Computed values

compound  symmetry  system  method  remark  result
ZnHgS2  P3m1  -  PBE  -  hole effective mass (harmonic mean over directions) 0.172 m_0; Hill shear modulus 21.62 GPa; VRH Young's modulus 57.59 GPa; elastic tensor component C11 81.68 GPa; elastic tensor component C12 42.80 GPa
W2Se3O  -  sheet  PBEsol  -  hole effective mass (harmonic mean over directions) 1.346 m_0
AuCuIn2O4  C2/m  -2.4% uniaxial strain along [100]  PBEsol  doubtful  hole effective mass (harmonic mean over directions) 1.117 m_0
GaAlAsSb  R3m  -  PBE  doubtful: the gap is so narrow that the bands may be inverted  hole effective mass (harmonic mean over directions) 0.082 m_0